Simulation summary

[r²SCAN+rVV10] In4Br7 (R-3m, no. 166): hole mass (in the ab plane) = 3.7 m_e, hole mass (along c) = 3.7 m_e
[r²SCAN+U] K2NaVOF5 (I4mm, no. 107): Curie Weiss temperature = -0.50 K
[r2SCAN] Rh2IrSe6 (C2/m, no. 12): field gradient Vzz (Rh) = -4.29 ×10²¹ V/m², field gradient's asymmetry (Rh) = 0.74
[r²SCAN+SOC] Cu2Mg3Si4O14 (C2/c): valence spin splitting = 0.00 meV, valence spin splitting coefficient α = 0.00 eV Å, conduction spin splitting = 0.00 meV, conduction spin splitting coefficient α = 0.00 eV Å
[r²SCAN+rVV10] cuprous selenide (C2/m, no. 12): elastic constant (C44) = 8.3 GPa, elastic constant (C55) = 11.8 GPa, elastic constant (C66) = 43.4 GPa, elastic constant (C15) = 13.1 GPa, elastic constant (C25) = -8.3 GPa, elastic constant (C35) = 0.4 GPa
[r2SCAN] LaNi8P2 (C2/m, no. 12): interband ε2 (3 eV) = 11, interband ε2 (5 eV) = 6.3
[r2SCAN] Ca2NiCuGa (Imm2, no. 44): elastic constant (C44) = 27.2 GPa, elastic constant (C55) = 45.9 GPa, elastic constant (C66) = 18.5 GPa
[r2SCAN] TiCuAl (P-62m, no. 189): formation energy = -0.34 eV/atom
[r²SCAN+rVV10] Ni(H2PO2)2·6H2O (C2/c, no. 15): mean Bader basin volume (Ni) = 8.8 Å³, mean Bader basin volume (H) = 3.6 Å³, mean Bader basin volume (P) = 4.6 Å³, mean Bader basin volume (O) = 16.7 Å³
[r²SCAN+U] KTlUCl6 (P-31c, no. 163): energy above hull = 19 meV/atom, density = 3.62 g/cm³
[r2SCAN] TiV2Cu (P4mm, no. 99): interband ε2 (3 eV) = 16, interband ε2 (5 eV) = 10
[GW (G₀W₀@r²SCAN)] Zn2Fe3CrO8 (R-3m): theoretical least direct gap = 2.27 eV, theoretical band gap with spin-orbit coupling = 2.14 eV, distance between the two spins' valence tops = 0.53 eV, distance between the two spins' conduction bottoms = 1.55 eV, quasiparticle weight at valence top = 0.65, quasiparticle weight at conduction bottom = 0.66
[r2SCAN] Mg3Ir4Si (I4/mmm, no. 139): mean interband ε2 from 800 to 2500 nm = 8.5
[r2SCAN] YPd3Cu2 (P6/mmm, no. 191): absorption of a small sphere in water (400 to 700 nm) = 16 μm²/μm³, absorption of a small sphere in water (700 to 1350 nm) = 4.4 μm²/μm³
[r2SCAN] Sc2RuSi2 (C2/m): permittivity at 633 nm (ε1) = 4.2, permittivity at 633 nm (ε2) = 17
[r2SCAN] Mg3HfZr2N6 (C2/m, no. 12): distance to the next valence band = 0.00 eV
[r²SCAN shifted to the HSE06 gap] Gd2S3-type Y2O3 (Pnma): refractive index at 589 nm (along a) = 2.04, refractive index at 589 nm (along b) = 2.09, refractive index at 589 nm (along c) = 2.05 [experiment: Y2O3 (Ia-3): refractive index 1.9 (infrared material); Y2O3 (cubic, Ia-3): refractive index 1.93 (at 589 nm)]
[r2SCAN] Sc2Ni2Be (C2/c, no. 15): mean Bader charge (Sc) = 1.47 e, mean Bader charge (Ni) = -1.95 e, mean Bader charge (Be) = 0.95 e
[r2SCAN] Chevrel-phase SrMo6S8: states at the Fermi level = 0.37 per eV per atom
[r2SCAN] BaCu2V2O8 (P-1, no. 2): hole mass (at 6° from the normal to the ac plane) = 9.3 m_e, hole mass (at 2° from a) = 13 m_e
[r²SCAN+rVV10] Y2At3 (C2/m, no. 12): mean Bader basin volume (Y) = 24.4 Å³, mean Bader basin volume (At) = 52.3 Å³
[r2SCAN] ScCoPt2 (P4/mmm, no. 123): sizes of spin moments (with spin-orbit coupling, Co) = 1.84 μB
[r2SCAN] Ba2Au3Sn6 (P-62m, no. 189): states at the Fermi level = 0.33 per eV per atom
[r2SCAN] TiAu4Al (Cmmm, no. 65): elastic constant (C44) = 45.1 GPa, elastic constant (C55) = 16.2 GPa, elastic constant (C66) = 66.2 GPa